{"compound": "ordered AgZnAl0.5Ga0.5Te3", "space_group": "P1, triclinic", "system": "at 6 GPa", "method": "HSE06", "remark": "without LO-TO splitting", "highest zone-center phonon frequency [cm⁻¹]": 369}